Computed values

r2SCAN+rVV10 gives the reaction SiH2(g) + H* → SiH3* (insertion in a surface bond) at a surface Ge atom on (111) face of germanium capped with hydrogen atoms (A = 1.25 nm² per surface cell) a Si-Ge bond length of the newly formed bond in the product of 2.38 Å and a Si-H bond length of the newly formed bond in the product of 1.49 Å.